Calculated properties

We ran binary-encounter-Bethe (BEB) theory on Hartree-Fock orbitals with an ωB97M-V threshold on gaseous Ru(acac)(cod) (name: (acetylacetonato)(1,5-cyclooctadiene)ruthenium) (remark: not checked against measurements) and found that its total electron-impact ionization cross section Q_ion(8 eV) is 0.112 Å².
We ran r2SCAN on the O atom (of those within 4 Å) whose 1s level changes most at an O vacancy (charge 0) in amorphous InGaZnO4 of low density (4.75 g/cm³) (remark: such values missed their lab check; a learned potential made the glass; some sites aren't minima in HSE06; some sites include a lasting rearrangement of the glass) and found that its average magnitude of C_Q = e²qQ/h for ¹⁷O across 32 sites is 4.60 MHz, its lowest absolute value of C_Q(¹⁷O) across 32 sites is 2.64 MHz, its ¹⁷O C_Q magnitude (max of 32 sites) is 6.23 MHz and its standard deviation (1σ) of the magnitude of the ¹⁷O quadrupolar coupling constant C_Q over 32 sites is 0.97 MHz.
We ran r2SCAN ΔSCF on a Ga atom (with a share of the trapped electrons; neighbours O at 1.90, 1.92 and 1.93 Å; nearest metal Ga at 2.54 Å; 1.48 Å from the defect) at an O vacancy (charge 0; the missing O was bonded to 2 Ga and 1 Zn; nearest metals Ga at 1.5 Å, Ga at 1.7 Å, Zn at 2.0 Å, Zn at 3.5 Å and Ga at 3.6 Å) in amorphous In-Ga-Zn oxide (In:Ga:Zn = 1:1:2) (remark: not checked against measurements; a learned potential made the glass) and found that its XPS chemical shift ΔE_b of the Ga 2p level relative to its mean in the defect-free film is -0.21 eV.
We ran r2SCAN on HSE06 geometries on an Y–Li defect pair (Y_Hf–Li_i) in m-HfO2 (charge +1, spin 1/2, about C1 symmetry, nucleus: Li with 5 O at 1.80 to 2.19 Å and 3 Hf at 2.43 to 2.81 Å, part of the defect, 5.15 Å from the atom with the most spin) (remark: a lower, rearranged state exists) and found that its ⁷Li isotropic hyperfine coupling constant is -0.03 MHz, its ⁷Li dipolar hyperfine coupling T (A∥ = a_iso + 2T) is 0.18 MHz, its quadrupole coupling constant χ(⁷Li) is 0.22 MHz and its local spin population from Voronoi analysis is 0.000 electrons.